When a Cs-on-Rb substitution (Cs_{Rb}) in RbPO2H2 (Pnma) (12.5% Cs) is calculated with DFT-HSE06, the calculated largest energy gap near the Fermi level is 6.678 eV and the calculated highest occupied to lowest unoccupied eigenvalue gap is 6.678 eV.